3C-SiC [F-43m, #216], C-site S (SC), charge state +1, 1 unpaired electron / HSE06 / distance from S to Si (the 4 nearest Si) 2.19 Å / stretching force constant between S and Si (the 4 nearest Si) 7.8 eV/Å²